Simulation summary

When a Zn atom (bonded to 4 O; 3.95 Å from the defect) at an O vacancy (charge 0; the missing O was bonded to 2 In and 2 Zn; nearest metals Zn at 1.7 Å, In at 1.9 Å, In at 2.1 Å, Zn at 2.6 Å and Zn at 3.2 Å) in a-InGaZnO₄ model prepared by cooling at 270 K/ps is calculated with HSE06 on r²SCAN geometries (remark: such values missed their lab check; a learned potential made the glass), the C_Q(⁶⁷Zn) is 31.0 MHz.